Computed values

| Crystal | Case | Theory | Remark | Formation energy of a vacancy with respect to O2 at 0 K, without correction [eV] |
|---|---|---|---|---|
| zero-bias MIM junction of FE Hf0.5Zr0.5O2(001) (Pca2_1) with Mo(110) on both sides | 8 cation planes thick, ordered alloy, bcc Mo strained to fit the film, abrupt single-domain model, polarization counted from cubic fluorite, polarized from bottom to top, with one O vacancy between cation planes 2 and 3 from the bottom, on a site that is fourfold in the bulk, one per 79 Å², neutral cell | PBEsol on r2SCAN+rVV10 geometries | not checked against measurements | 5.95 |
| a shorted capacitor of polar (Pca21) Hf0.5Zr0.5O2 (111) between Rh(111) electrodes | 6 cation planes thick, ordered alloy, fcc Rh strained to fit the film, abrupt single-domain model, polarization counted from cubic fluorite, polarized from bottom to top, with one O vacancy just under cation plane 6 from the bottom (by its place in the cubic fluorite), on a site that is threefold in the bulk, one per 45 Å², neutral cell | PBEsol with a finer k-mesh on r2SCAN+rVV10 geometries | not checked against measurements | 4.38 |